compound; space group; functional; remark; energy of mixing from Be2Cd3SSe4 and Be2Zn3SSe4 in the Imm2 structure [meV/atom]
Be2Zn2CdSSe4; Imm2; DFT (LDA); doubtful: it includes the strain energy of another functional's geometry; 6.406